First-principles data

* Nb4GaTe6Se2 (No. 44), neutral tellurium antisite on the selenium site (TeSe), 26-atom supercell, elemental reference states: hybrid DFT (HSE06) (remark: doubtful: it includes the strain energy of another functional's geometry) formation energy 0.8 eV
* CsRbAgSb (No. 11), neutral silver vacancy (VAg), 32-atom supercell, elemental reference states: DFT (r2SCAN) (remark: doubtful: it includes the strain energy of another functional's geometry) formation energy 1.1 eV
* In4AlPSb4 (R3m), neutral Sb vacancy (site 3 of 4), 30-atom cell, from the pure elements: DFT-PBEsol formation energy 1.9 eV
* InMnTiS3 (No. 63), neutral indium antisite on the titanium site (InTi), 36-atom supercell, elemental reference states: DFT (r2SCAN) (remark: not the ground state; doubtful: it includes the strain energy of another functional's geometry) formation energy 3.9 eV
* TiNbZnSn (No. 47), neutral tin antisite on the zinc site (SnZn), 32-atom supercell, elemental reference states: PET-OMAD-S (machine-learned potential) formation energy 0.6 eV
* Sn3Ge3STe5 (No. 1), neutral tin vacancy (VSn) (next to 6 Te), 24-atom supercell, elemental reference states: SevenNet-l3i5 (machine-learned potential) (remark: doubtful) formation energy 0.7 eV
* Hf3S2SeTe3, neutral S vacancy in a sheet, 36-atom cell, from the pure elements: SevenNet-0 (machine-learned potential) formation energy 3.3 eV
* Ba3CaTe4 (P2/c), neutral Ba interstitial, 32-atom cell, from the pure elements: hybrid DFT (HSE06) (remark: doubtful: it includes the strain energy of another functional's geometry) formation energy 1.9 eV
* Ga7AsSb6 (No. 44), neutral gallium vacancy (VGa) (site 1 of 4), 28-atom supercell, elemental reference states: DFT-PBEsol formation energy 2.1 eV
* La5Ru3Ga2 (No. 199), neutral lanthanum vacancy (VLa) (16-fold site), 40-atom supercell, elemental reference states: optPBE-vdW (remark: doubtful: it includes the strain energy of another functional's geometry) formation energy 2.7 eV
* TiPtSTe3 (No. 156), neutral tellurium vacancy (VTe) (site 2 of 3), 24-atom supercell, elemental reference states: r²SCAN+rVV10 (remark: doubtful: it includes the strain energy of another functional's geometry) formation energy 1.5 eV
* YbCoIn5 (P4/mmm), neutral Co interstitial, 28-atom cell, from the pure elements: r²SCAN+rVV10 formation energy 1.2 eV